Simulation summary

compound & symmetry & case & functional & remark & result \\
\hline
monoclinic Ir$_2$PtPdSi$_4$ & Pm & In replacing Si (site 4 of 4), 25% In & DFT-PBEsol & - & lattice constant a 5.600 Å; lattice constant b 3.465 Å; lattice constant c 6.409 Å; mean distance from the doped site to its 8 nearest neighbours 2.724 Å; change in volume per atom 8.001 % \\
tetragonal In$_2$PAs & P$\bar{4}$m2 & S replacing As, 1 in 8 & DFT-PBE & - & lattice constant a 4.297 Å; lattice constant c 6.093 Å; mean distance from the doped site to its 4 nearest neighbours 2.682 Å; change in volume per atom 0.439 % \\
orthorhombic Ni$_2$InSb & Pmn2$_1$ & (100) slab, 7.6 Å film & RPBE & - & density of states within about 0.2 eV of the Fermi level 0.626 states/eV per atom \\
orthorhombic SrCu$_2$O$_3$ & Pmmn & (100) slab, 6.0 Å film & r2SCAN+D4 & doubtful & density of states within about 0.2 eV of the Fermi level 0.584 states/eV per atom \\
body-centered cubic Mo & - & (111) slab, 7.2 Å film & DFT-PBEsol & - & density of states within about 0.2 eV of the Fermi level 0.942 states/eV per atom \\
D022 TiAl$_3$ & - & (100) slab, 7.6 Å film & RPBE & - & work function 4.27 eV \\
trigonal SiGe & P3m1 & Ga replacing Si (site 2 of 4), 1 in 16 & DFT-PBE & - & lattice constant a 3.954 Å; lattice constant c 13.00 Å; mean distance from the doped site to its 4 nearest neighbours 2.436 Å; change in volume per atom 0.568 % \\
monoclinic Zn$_2$GeSiN$_4$ & Pc & - & DFT-PBEsol & - & calculated widest gap near the Fermi level 2.679 eV; calculated gap between filled and empty levels 2.679 eV \\